Computed values

| compound | case | functional | remark | isotropic hf interaction constant a of ⁶⁹Ga [MHz] | axial hyperfine coupling constant b of ⁶⁹Ga (with A∥ = a + 2b) [MHz] |
|---|---|---|---|---|---|
| wurtzite GaN | vacancy–B defect pair (V_{Ga}–B_{Ga}), charge 0, spin 3/2, about C1 symmetry, nucleus: Ga with 4 N at 1.92 to 2.00 Å, 2.0 Å from the atom with the most spin | DD-PBE0 on HSE06 geometries | the isotropic part lacks core polarization | -30.2 | 1.02 |